Calculated properties

Compound; Space group; Theory; Volume [Å³ per atom]
MgLi2H4; I4/mmm; r2SCAN meta-GGA; 10.4
Ga4N3As; P3m1; PET-OMAD-S (machine-learned potential); 13.7